Q: What does r2SCAN+rVV10 with HSE06 band edges give for Fm-3m BaO(100) on I4/mmm Sr3Ti2O7(001)?
A: The valence band discontinuity ΔEv (positive if higher in BaO) is 0.335 eV and the conduction band discontinuity ΔEc (positive if higher in BaO) is 0.109 eV.

Task: estimate the r2SCAN+rVV10 with HSE06 band edges result for Fm-3m BaF2(110) on P21/c As2Se3(010).
Answer: valence band discontinuity ΔEv (positive if higher in BaF2) -3.23 eV and conduction band discontinuity ΔEc (positive if higher in BaF2) 3.64 eV

Task: estimate the r2SCAN+rVV10 with HSE06 band edges result for tetragonal WO3 (001) deposited on tetragonal SeO2 (100).
Answer: valence band discontinuity ΔEv (positive if higher in WO3) 0.330 eV and conduction band discontinuity ΔEc (positive if higher in WO3) -3.02 eV

Task: estimate the r2SCAN+rVV10 with HSE06 band edges result for cubic NaI (100) deposited on cubic LuN (100).
Answer: valence band discontinuity ΔEv (positive if higher in NaI) -2.28 eV and conduction band discontinuity ΔEc (positive if higher in NaI) 1.12 eV

Task: estimate the r2SCAN+rVV10 with HSE06 band edges result for cubic BeTe (110) deposited on cubic BeS (110).
Answer: valence band discontinuity ΔEv (positive if higher in BeTe) 1.74 eV and conduction band discontinuity ΔEc (positive if higher in BeTe) 0.0484 eV

Q: What does r2SCAN+rVV10 with HSE06 band edges give for cubic MgS (100) deposited on cubic Lu2O3 (100)?
A: The valence band discontinuity ΔEv (positive if higher in MgS) is 1.05 eV and the conduction band discontinuity ΔEc (positive if higher in MgS) is -0.836 eV.

Q: What does r2SCAN+rVV10 with HSE06 band edges give for cubic LiBr (110) deposited on tetragonal Dy2O2Te (103), lattice match 2 (remark: 4f levels left out)?
A: The valence band discontinuity ΔEv (positive if higher in LiBr) is -3.07 eV and the conduction band discontinuity ΔEc (positive if higher in LiBr) is 1.39 eV.

Task: estimate the r2SCAN+rVV10 with HSE06 band edges result for cubic LiBr (100) deposited on cubic SrTiO3 (100).
Answer: valence band discontinuity ΔEv (positive if higher in LiBr) 0.698 eV and conduction band discontinuity ΔEc (positive if higher in LiBr) 3.50 eV

Q: What does r2SCAN+rVV10 with HSE06 band edges give for cubic NaCl (100) deposited on cubic Li3NbO4 (100)?
A: The valence band discontinuity ΔEv (positive if higher in NaCl) is 0.0123 eV and the conduction band discontinuity ΔEc (positive if higher in NaCl) is 1.21 eV.

Task: estimate the r2SCAN+rVV10 with HSE06 band edges result for trigonal MgI2 (0001) deposited on trigonal SrZn2As2 (0001), lattice match 2.
Answer: valence band discontinuity ΔEv (positive if higher in MgI2) -2.35 eV and conduction band discontinuity ΔEc (positive if higher in MgI2) 0.704 eV

Q: What does r2SCAN+rVV10 with HSE06 band edges give for cubic MgO (100) deposited on orthorhombic KNbO3 (100)?
A: The valence band discontinuity ΔEv (positive if higher in MgO) is 0.868 eV and the conduction band discontinuity ΔEc (positive if higher in MgO) is 4.27 eV.

Task: estimate the r2SCAN+rVV10 with HSE06 band edges result for cubic KCl (110) deposited on tetragonal CuInS2 (110).
Answer: valence band discontinuity ΔEv (positive if higher in KCl) -3.15 eV and conduction band discontinuity ΔEc (positive if higher in KCl) 2.25 eV

Task: estimate the r2SCAN+rVV10 with HSE06 band edges result for cubic PbF2 (111) deposited on orthorhombic TlI (010), lattice match 2.
Answer: valence band discontinuity ΔEv (positive if higher in PbF2) -2.00 eV and conduction band discontinuity ΔEc (positive if higher in PbF2) 1.18 eV

Q: What does r2SCAN+rVV10 with HSE06 band edges give for cubic LiBr (110) deposited on tetragonal CuAlS2 (101), lattice match 3?
A: The valence band discontinuity ΔEv (positive if higher in LiBr) is -2.37 eV and the conduction band discontinuity ΔEc (positive if higher in LiBr) is 0.626 eV.

Task: estimate the r2SCAN+rVV10 with HSE06 band edges result for cubic KF (100) deposited on rhombohedral Ba3As2O8 (01-12).
Answer: valence band discontinuity ΔEv (positive if higher in KF) -1.61 eV and conduction band discontinuity ΔEc (positive if higher in KF) 0.523 eV

Task: estimate the r2SCAN+rVV10 with HSE06 band edges result for rhombohedral InF3 (11-20) deposited on tetragonal AgAlTe2 (101), lattice match 2.
Answer: valence band discontinuity ΔEv (positive if higher in InF3) -4.77 eV and conduction band discontinuity ΔEc (positive if higher in InF3) -0.289 eV